We ran r²SCAN with semicore states on a Ga atom (bonded to 4 O at 1.82 to 1.88 Å) (the higher in coupling of 2 such) in amorphous ternary oxide containing gallium and zinc in a mole ratio of 2 to 1 (pristine structure from quench run 6) (remark: such values missed their lab check; a learned potential made the glass) and found that its ⁷¹Ga quadrupole coupling C_Q (eQV_zz/h) is 18.8 MHz.
When a Ga atom (with a share of the trapped electrons; neighbours O at 1.86, 1.93 and 1.94 Å; nearest metal Ga at 2.51 Å; 2.6 Å from the defect) at interstitial H (charge -1; as a hydroxyl; nearest metals Zn at 2.5 Å, Ga at 2.5 Å, Ga at 2.5 Å, Ga at 2.6 Å and Ga at 2.8 Å) in amorphous Ga-Zn oxide (Ga:Zn = 5:1) is calculated with HSE06 on r²SCAN geometries (remark: such values missed their lab check; a learned potential made the glass; metals trap two of the electrons; includes a lasting rearrangement of the glass; the sign means little, as η is near 1), the ⁷¹Ga quadrupole coupling C_Q (eQV_zz/h) is -21.4 MHz and the η (EFG) is 0.92.
We ran r²SCAN with semicore states on a Ga atom (bonded to 4 O at 1.79 to 1.91 Å) in Ga2O3 (amorphous) (pristine structure from quench run 8) (remark: such values missed their lab check; a learned potential made the glass) and found that its ⁷¹Ga quadrupole coupling C_Q (eQV_zz/h) is 21.5 MHz.
We ran DFT-r2SCAN on a Ga atom (with a share of the trapped electrons; neighbours O at 1.89, 1.95 and 1.98 Å; nearest metal Ga at 2.59 Å; 1.41 Å from the defect) at an O vacancy (charge 0; the missing O was bonded to 3 Ga; nearest metals Ga at 1.4 Å, Ga at 1.6 Å, Ga at 2.8 Å, Ga at 3.2 Å and Ga at 3.4 Å) in amorphous ternary oxide containing indium and gallium in a mole ratio of 1 to 5 (remark: such values missed their lab check; a learned potential made the glass) and found that its ⁷¹Ga quadrupole coupling C_Q (eQV_zz/h) is -20.8 MHz and its η (EFG) is 0.68.
We ran DFT-r2SCAN on a Ga atom (with a share of the trapped electrons; neighbours O at 1.87, 1.90 and 1.94 Å; nearest metal Ga at 2.44 Å; 1.76 Å from the defect) at an O vacancy (charge 0; the missing O was bonded to 1 In and 2 Ga; nearest metals Ga at 1.7 Å, Ga at 1.8 Å, In at 2.6 Å, In at 3.2 Å and Zn at 3.5 Å) in a-InGaZnO (In:Ga:Zn = 2:3:1) (remark: such values missed their lab check; a learned potential made the glass) and found that its ⁷¹Ga quadrupole coupling C_Q (eQV_zz/h) is -23.4 MHz and its η (EFG) is 0.79.
We ran LAK on r²SCAN geometries on a Ga atom (bonded to 5 O; 3.05 Å from the defect) at interstitial H (charge +1; as a hydroxyl; nearest metals Ga at 2.4 Å, In at 2.6 Å, Ga at 2.7 Å, Ga at 3.1 Å and Ga at 3.2 Å) in a-InGaZnO (In:Ga:Zn = 3:2:1) (remark: such values missed their lab check; a learned potential made the glass; includes a lasting rearrangement of the glass; the sign means little, as η is near 1) and found that its ⁷¹Ga quadrupole coupling C_Q (eQV_zz/h) is -16.4 MHz.
When a Ga atom (bonded to 4 O; to 5 O without the defect; 1.86 Å from the defect) at an O vacancy (charge 0; the missing O was bonded to 1 In and 2 Ga; nearest metals Ga at 1.6 Å, In at 1.7 Å, Ga at 1.9 Å, Ga at 3.0 Å and Ga at 3.4 Å) in amorphous ternary oxide containing indium and gallium in a mole ratio of 1 to 2 is calculated with DFT-r2SCAN (remark: such values missed their lab check; a learned potential made the glass), the ⁷¹Ga quadrupole coupling C_Q (eQV_zz/h) is -15.7 MHz and the η (EFG) is 0.80.
When a Ga atom (neighbours O at 1.82, 1.86 and 1.87 Å; H at 1.59 Å; nearest metal Zn at 3.11 Å; 1.59 Å from the defect) at interstitial H (charge -1; as H on metal; nearest metals Ga at 1.6 Å, Zn at 1.8 Å, Ga at 2.8 Å, Ga at 2.9 Å and In at 3.1 Å) in amorphous In-Ga-Zn oxide (In:Ga:Zn = 1:4:1) is calculated with HSE06 on r²SCAN geometries (remark: such values missed their lab check; a learned potential made the glass; usually not the lowest form at this charge; includes a lasting rearrangement of the glass), the ⁷¹Ga quadrupole coupling C_Q (eQV_zz/h) is -13.2 MHz and the η (EFG) is 0.43.